Al4Se3S in P3m1, +1% uniaxial strain along [11-20], other dimensions held by PBE+D3(BJ) => lowest zone-center optical phonon frequency (negative if imaginary) 21.44 cm-1, mean clamped-ion dielectric constant 6.494
monoclinic CsHSO₄, -2.4% strain along [100], no Poisson relaxation by PBEsol => conduction-band effective mass 0.49 m0